Simulation summary

HSE06 on r2SCAN geometries predicts that an In atom (bonded to 6 O; 3.39 Å from the defect) at an O vacancy (charge +2; the missing O was bonded to 2 In, 1 Ga and 1 Zn; nearest metals Ga at 2.1 Å, In at 2.4 Å, Zn at 2.6 Å, In at 2.8 Å and Zn at 3.2 Å) in non-crystalline InGaZnO4 (remark: such values missed their lab check, which had only other elements; a learned potential made the glass; includes a lasting rearrangement of the glass) has a quadrupole coupling C_Q of ¹¹⁵In of 245 MHz.